{"formula": "intermetallic ScMnPb", "sg": "No. 194", "xc": "HSE06", "calculated band gap [eV]": 0.00}